We ran HSE06 on B on Si's site next to Se on Si's site in diamond cubic Si in Fd-3m (net spin 0 μB at charge +1 and 1 μB at charge 0) (remark: from an extrapolated curve; such barriers missed their lab check, and real ones can be far lower) and found that its classical e⁻ capture barrier (CCD curve crossing, q_initial = +1) is 0.77 eV.
We ran rev-vdW-DF2 on SiH2I2* → SiH2I* + I* on tetragonal WSi2(112), Si-terminated, 4.8 CH3 nm⁻² precoverage (1.24 nm² cell) (remark: not checked against measurements; the surface itself rearranges) and found that its reaction energy E_rxn, non-interacting separate adsorbates is -0.12 eV.
We ran transition-state theory on rev-vdW-DF2//r²SCAN+rVV10 on the etch step (*Ge)2GeCl2 + HF(g) → (*Ge)GeCl2F + *GeH (HF breaking the Ge-Ge back bond; once the site has reacted with 1 Cl2) on (2×1) Ge(100) with one chlorine atom chemisorbed on each atom of the surface dimers (1.28 nm² cell) (remark: r2SCAN+rVV10 missed its lab check on barriers; includes the strain of a crowded layer) and found that its log10 reaction rate (s⁻¹ per free site, from gas, 1 Torr, 25 °C) is -3.4, its log10 reaction rate (s⁻¹ per free site, from gas, 1 Torr, 250 °C) is -0.2, its log10 reaction rate (s⁻¹ per free site, from gas, 1 Torr, 600 °C) is 1.6, its log10 of the forward rate constant (s⁻¹) at 25 °C, starting from the adsorbed reactant is 2.1, its log10 of the forward rate constant (s⁻¹) at 250 °C, starting from the adsorbed reactant is 7.2 and its log10 of the forward rate constant (s⁻¹) at 600 °C, starting from the adsorbed reactant is 9.9.
We ran r2SCAN on Mg diffusing interstitially in orthorhombic molybdenum hemicarbide in Pbcn, #60 (axes a < c < b) (remark: not checked against measurements) and found that its diffusion barrier along [001] is 0.83 eV, its migration barrier in all three dimensions is 1.75 eV and its solution energy at the highest saddle point, relative to bulk Mg is 6.48 eV.